First-principles data

| Formula | Case | Theory | Remark | Result |
|---|---|---|---|---|
| C replacing Ga near the interface of Si3N4 on the polar GaN surfaces | depth 0.5 Å in the GaN, Ga-polar (0001) face against Si3N4, interface 1 | TASK | one site in one model; one charge is only metastable; includes a wider rearrangement of the stack; the same calculation in HSE06 missed its lab check | ε(-1/-2) − E_VBM, GaN 3.45 eV; ε(-1/-3) − E_VBM, GaN 3.57 eV; ε(-2/-3) − E_VBM, GaN 3.69 eV |
| dangling bond on a Ga atom bonded to three N, with Br added, near the interface of SiO2 on the polar orientations of GaN | depth 0.7 Å in the GaN, Ga-polar (0001) face against SiO2, interface 1 | DFT-r2SCAN | one site in one model; a metastable level in HSE06; a lower structure may be missing; the passivant also bonds to other atoms; a nearby site is lower; a lower state of another sort isn't counted; the same calculation in HSE06 missed its lab check | ε(+2/+1) − E_VBM, GaN 0.03 eV |
| nitrogen-vacancy–hydrogen complex near the interface of Al2O3-capped GaN(0001) | depth 0.9 Å in the GaN, N-polar (000-1) face against Al2O3, interface 2 | TASK | one site in one model; a metastable level in HSE06; the passivant doesn't stay bonded at the defect; an unsure charge correction; the same calculation in HSE06 missed its lab check | ε(+4/+3) − E_VBM, GaN 0.38 eV; ε(+3/+2) − E_VBM, GaN 0.16 eV; ε(+2/+1) − E_VBM, GaN 2.50 eV |